{"formula": "gaseous Ir(cod)", "case": "name: (1,5-cyclooctadiene)iridium", "xc": "ωB97M-V without VV10//ωB97X-D3(BJ)", "dipole moment [D]": 0.11}
{"formula": "aqueous oxidation of the Ge-Ge bond of Ge(GeH3)(SiH3)(OH)-GeH3 (a cluster model of SiGe) by HO2⁻", "case": "3 further explicit waters, etchant at 1 mol/L, one-step oxidation", "xc": "ωB97M-V/SMD//B3LYP-D4", "remark": "this method missed its lab check", "G(reactant complex) − G(separated reactants) at 25 °C [kJ mol⁻¹]": 11.3, "Gibbs energy of the transition state relative to the separated reactants (2 Ge-O bonds form, Ge-Ge breaks, O-O breaks and H transfer, 25 °C) [kJ/mol]": 82.3, "ΔG of the product complex vs. separated reactants (25 °C) [kJ mol⁻¹]": -345.3}
{"formula": "amorphous indium zinc oxide with an atomic In:Zn ratio of 1:1", "case": "In atom (bonded to 6 O; to 5 O without the defect; 2.59 Å from the defect) at interstitial H (charge +1; as a hydroxyl; nearest metals In at 2.6 Å, In at 2.6 Å, In at 2.7 Å, In at 2.8 Å and In at 2.8 Å)", "xc": "LAK on r2SCAN geometries", "remark": "such values missed their lab check, which had only other elements; a learned potential made the glass; includes a lasting rearrangement of the glass", "¹¹⁵In NQCC (C_Q) [MHz]": -210}
{"formula": "two-atom system of uncharged Zr and Hg in free space", "case": "lowest electronic state found, relative to the separate atoms", "xc": "scalar-relativistic PBE0", "remark": "not checked against measurements", "E_int at R = 1.4 Å [eV]": 49.64, "E_int at R = 1.5 Å [eV]": 33.71, "E_int at R = 1.6 Å [eV]": 22.97, "E_int at R = 1.8 Å [eV]": 10.60, "E_int at R = 2 Å [eV]": 4.633, "E_int at R = 2.2 Å [eV]": 1.733}
{"formula": "supported Pd_6 cluster on Ru(0001) with a quarter-monolayer (2×2) adlayer of hcp-site O", "case": "unreacted with the surface", "xc": "GGA-PBEsol", "remark": "the same calculation in r2SCAN+rVV10 missed its lab check; a larger cell may hold a lower, longer shape; rests on an intact structure that is metastable against reacting with the surface", "energy of the heaped or upright form less the flat-lying form [eV]": 0.79}
{"formula": "amorphous SiO2 with 4.1 OH per nm²", "case": "reaction pyrrole → NC4H4* + H* (by N-H scission, opening one of the surface's Si-O bonds), 1.45 nm² cell", "xc": "optB88-vdW//r2SCAN+rVV10", "remark": "r2SCAN+rVV10 missed its lab check on barriers; one patch of a glass that a learned potential made; the adsorbed and transition states count from slightly different forms of the surface; the slab has a lower form", "activation barrier relative to the adsorbed state [eV]": 2.24}
{"formula": "gas-phase dissociative electron attachment e⁻ + Te(vinyl)Cl → Te(vinyl)⁻ + Cl", "xc": "PBE0-D3(BJ)//ωB97X-D3(BJ)", "remark": "not checked against measurements", "thermochemical threshold at 0 K [eV]": 0.73}
{"formula": "hydrogenated amorphous silicon (a-Si:H) containing 10% hydrogen (H12Si108 supercell)", "case": "reaction Si-H + HF → Si-F + H2 of one molecule with one Si-H bond, at the bond with the lowest transition state found", "xc": "r2SCAN on r2SCAN+rVV10 geometries", "remark": "barely checked against measurements; a learned potential made the glass; probably about 0.2 eV too low, to judge by coupled cluster on molecules", "reaction barrier measured from the molecule's most stable state beside the bond [eV]": 1.32}
{"formula": "native-oxide model for ruthenium consisting of a disordered RuO2 layer on Ru(0001) with 3.8 OH per square nanometre", "case": "reaction Ru(tmm)(CO)3 → Ru(tmm)(CO)2* + CO (Ru(tmm)(CO)3 = tricarbonyl(trimethylenemethane)ruthenium) at a full inhibitor layer of butanethiol (bound by BuSH + OH* → C4H9S* + H2O; 3.8 per nm²), less one molecule per cell,, 1.57 nm² cell", "xc": "r2SCAN+rVV10", "remark": "not checked against measurements; a spectator ligand has slipped on or left its metal; an unconfirmed saddle; its electronic state is in doubt; one patch of a glass that a learned potential made; the reference layer relaxed to a lower form", "energy of the transition state with respect to the separated reactants [eV]": 2.01, "inhibitor-induced shift in transition-state energy (inhibited minus uninhibited surface, each at its best site) [eV]": 1.69}
{"formula": "adsorbed niobium cluster of 2 atoms on single-layer WSe2", "case": "lowest heaped or upright form", "xc": "r2SCAN+rVV10", "minimum intra-cluster Nb-Nb bond length [Å]": 2.03, "nearest-neighbor distance to a surface Se atom [Å]": 2.71, "Bader net charge on the supported cluster (positive = electron-deficient) [e]": 0.47, "total Hirshfeld spin moment of the cluster [μ_B]": 2.0, "energy to detach the cluster from the support with its shape held frozen (positive if bound) [eV]": 1.34}
{"formula": "the gas-phase dissociative electron attachment e⁻ + P2H4 → PH2PH + H⁻", "case": "parent molecule: diphosphane", "xc": "CCSD(T)//ωB97X-D3(BJ)", "remark": "not checked against measurements", "thermochemical threshold at 0 K [eV]": 2.59}
{"formula": "*RhCl3 + *B → *RhCl2 + *BCl on Rh(111)", "xc": "rev-vdW-DF2", "remark": "this method missed its lab check", "ΔE‡ from the separately adsorbed reactants [eV]": 0.43}
{"formula": "pair of substitutional N atoms on adjacent top and bottom S sites in freestanding monolayer 2H-MoS2", "xc": "rev-vdW-DF2", "remark": "not checked against measurements", "association energy (neutral pair from neutral constituents, energy cost of separating the pair) [eV]": 0.26}
{"formula": "TiN(001)–amorphous ZrO2–TiN(001) junction with O added at an areal density of 5.2 nm⁻²", "case": "N atom (bonded to 5 Ti at 2.12 to 2.15 Å and 1 Zr at 2.64 Å; in the electrode's outer plane) in a stack", "xc": "r2SCAN ΔSCF", "remark": "atoms' shifts narrowly missed their lab check; one small model of the interface", "N 1s core-level binding energy referenced to EF and calibrated against one experimental peak [eV]": 396.66, "N 1s chemical shift from the mean binding energy in the electrode interior [eV]": -0.62}
{"formula": "gaseous MoOI2", "case": "name: diiodooxomolybdenum", "xc": "ωB97M-V without VV10//ωB97X-D3(BJ)", "remark": "not checked against measurements", "rotationally averaged electronic polarisability in the static limit [Å3]": 17.1}
{"formula": "post-reaction complex in the gas-phase reaction of MoOF4 with Si(NH2)4 to give MoO(NH2)F3 and SiF(NH2)3", "case": "singlet; second reactant: a molecular model of an amino group; surface modeled: silicon nitride", "xc": "PW6B95-D3(BJ)//ωB97X-D3(BJ)", "remark": "not checked against measurements", "relative enthalpy ΔH at 298 K (isolated reactants taken as zero) [kJ mol⁻¹]": -141.8}